First-principles data

Ni₃PtO₂(BO₃)₂ (C2/m, No. 12) | r2SCAN+U | vibrational free energy (50 K) 91 meV/atom | vibrational free energy (100 K) 90 meV/atom | vibrational free energy (200 K) 84 meV/atom | vibrational free energy (298 K) 72 meV/atom | vibrational free energy (600 K) 4 meV/atom | vibrational free energy (1000 K) -139 meV/atom
La₂YScO₆ (P2₁/c, No. 14) | r2SCAN | vibrational free energy (50 K) 54 meV/atom | vibrational free energy (100 K) 52 meV/atom | vibrational free energy (200 K) 41 meV/atom | vibrational free energy (298 K) 21 meV/atom | vibrational free energy (600 K) -78 meV/atom | vibrational free energy (1000 K) -266 meV/atom
Sr6UO8 (Fm-3m) | r2SCAN+U | vibrational free energy (50 K) 43 meV/atom | vibrational free energy (100 K) 40 meV/atom | vibrational free energy (200 K) 26 meV/atom | vibrational free energy (298 K) 3 meV/atom | vibrational free energy (600 K) -111 meV/atom | vibrational free energy (1000 K) -319 meV/atom
MgTe (R-3m, No. 166) | r2SCAN+rVV10 | vibrational free energy (50 K) 28 meV/atom | vibrational free energy (100 K) 23 meV/atom | vibrational free energy (200 K) -1 meV/atom | vibrational free energy (298 K) -35 meV/atom | vibrational free energy (600 K) -182 meV/atom | vibrational free energy (1000 K) -437 meV/atom
Sr₄As₂O (I4/mmm, No. 139) | r2SCAN+rVV10 | vibrational free energy (50 K) 25 meV/atom | vibrational free energy (100 K) 20 meV/atom | vibrational free energy (200 K) -5 meV/atom | vibrational free energy (298 K) -41 meV/atom | vibrational free energy (600 K) -195 meV/atom | vibrational free energy (1000 K) -458 meV/atom
Ni₂Te₃O₈ (C2/c, No. 15) | r2SCAN+U | vibrational free energy (50 K) 63 meV/atom | vibrational free energy (100 K) 61 meV/atom | vibrational free energy (200 K) 51 meV/atom | vibrational free energy (298 K) 33 meV/atom | vibrational free energy (600 K) -59 meV/atom | vibrational free energy (1000 K) -236 meV/atom
SrSc₂O₄ (Fd-3m, No. 227) | r2SCAN | vibrational free energy (50 K) 61 meV/atom | vibrational free energy (100 K) 60 meV/atom | vibrational free energy (200 K) 51 meV/atom | vibrational free energy (298 K) 35 meV/atom | vibrational free energy (600 K) -53 meV/atom | vibrational free energy (1000 K) -225 meV/atom
cubic spinel Zn₂GeO₄ | r2SCAN | vibrational free energy (50 K) 66 meV/atom | vibrational free energy (100 K) 64 meV/atom | vibrational free energy (200 K) 56 meV/atom | vibrational free energy (298 K) 40 meV/atom | vibrational free energy (600 K) -46 meV/atom | vibrational free energy (1000 K) -215 meV/atom